Computed values

Task: estimate the LDA result for Ge$_2$Se$_6$Sn [C2/m, #12] (constrained to the SnPt$_2$Se$_6$ lattice).
Answer: calculated band gap 0.00 eV